{"compound": "bare cubic TaN(100), distorted", "system": "surface Ta atom (bonded to H and 5 N; 0.7 Å below the adsorbate-free surface's top heavy atom; one of 2 alike) beside intact adsorbed SiH2(NEt2)2, coverage 0.65 per nm²", "method": "r²SCAN ΔSCF on r²SCAN+rVV10 geometries", "remark": "its lab check passed, but had no case like this; the thin slab distorts; the surface is metastable, as it has a lower form; the slab is probably too thin, so it may be 0.4 eV off; its calibration, in a metal, may not carry over", "Ta 4f7/2 core-level binding energy relative to E_F (calibrated against one experimental peak) [eV]": 23.72}
{"compound": "clean Ta(110)", "system": "surface Ta atom (bonded to 10 Ta, and to 2 F of the adsorbate; 0.1 Å above the adsorbate-free surface's top heavy atom; one of 3 alike) beside reacted SF6 (split into FS (on Ta) and 5 × F (on Ta)), at a coverage of 0.81/nm²", "method": "r²SCAN ΔSCF on r²SCAN+rVV10 geometries", "remark": "its lab check passed, but had no case like this; other products may be lower", "Ta 4f7/2 core-level binding energy relative to E_F (calibrated against one experimental peak) [eV]": 22.38, "Ta 4f7/2 BE shift from the substrate signal [eV]": 0.81, "Ta 4f7/2 initial-state shift vs. the substrate line [eV]": 0.92, "final-state relaxation term in BE(Ta 4f7/2) − BE(substrate Ta 4f7/2) [eV]": -0.11}